First-principles data

[PBEsol+U] cubic MnTiBa2O6 [Fm-3m, #225] (remark: not the ground state; doubtful): effective mass of electrons = 0.36 m_0
[r2SCAN+D4] tetragonal AuLaO [P4/nmm, #129]: effective mass of electrons = 0.32 m_0
[DFT-LDA] rhombohedral ZrTeHBr [R3m, #160]: effective mass of electrons = 0.74 m_0
[DFT (PBEsol)] orthorhombic AlGa2As3 [Cmc21, #36]: effective mass of electrons = 0.06 m_0